Compound, System, Theory, Remark, Stable charge q between the valence and conduction band edges of a-InGaZnO4 [e]
Si on Ga's site with added H near the interface of amorphous SiO2 on amorphous InGaZnO4, 2.5 Å into the amorphous InGaZnO4 from interface 1, DFT-HSE06, one site in one model; shallow levels aren't counted, 2
H_i point defect near the interface of a-Al2O3 on a-InGaZnO4, "1.7 Å into the amorphous InGaZnO4 from interface 1, bonded to 1 O at charge +1, bonded to 1 Ga + 1 In at charge -1", DFT-r2SCAN, one site in one model; shallow levels aren't counted, 1